{"formula": "tetragonal Ag2CdO4", "sg": "I41/a, #88", "xc": "HSE06", "mean atomic volume [A^3/atom]": 12}
{"formula": "monoclinic ordered Ta0.75Nb0.25P", "sg": "Cm, #8", "xc": "PET-OMAD-S (machine-learned potential)", "mean atomic volume [A^3/atom]": 15}
{"formula": "triclinic CsHg2TlTe3Se", "sg": "P1, #1", "xc": "r2SCAN", "mean atomic volume [A^3/atom]": 41}
{"formula": "monoclinic IrBiO4", "sg": "P21/c, #14", "xc": "MACE-MPA-0 (machine-learned potential)", "mean atomic volume [A^3/atom]": 13}
{"formula": "SnGeO3", "sg": "P21/c", "xc": "rVV10", "mean atomic volume [A^3/atom]": 17}
{"formula": "orthorhombic MgGa2GeN4", "sg": "Amm2, #38", "xc": "PET-OMAD-S (machine-learned potential)", "mean atomic volume [A^3/atom]": 12}
{"formula": "orthorhombic TaNb2Ge6", "sg": "C222, #21", "xc": "PET-OMAD-S (machine-learned potential)", "mean atomic volume [A^3/atom]": 16}
{"formula": "orthorhombic Sc8Ru6CoRh", "sg": "Cmmm, #65", "xc": "PET-OMat-S (machine-learned potential)", "mean atomic volume [A^3/atom]": 16}
{"formula": "monoclinic ordered Co3Al2.5Ga1.5", "sg": "Pm, #6", "xc": "MACE-MPA-0 (machine-learned potential)", "mean atomic volume [A^3/atom]": 13}
{"formula": "orthorhombic Zn4SnPbTe8", "sg": "Amm2, #38", "xc": "PBEsol", "mean atomic volume [A^3/atom]": 31}
{"formula": "ZrRhAs", "sg": "Pnma", "xc": "r2SCAN", "mean atomic volume [A^3/atom]": 17}
{"formula": "cubic Y2ZnAl", "sg": "Fm-3m, #225", "xc": "r2SCAN+D3(BJ)-ATM+SOC", "mean atomic volume [A^3/atom]": 23}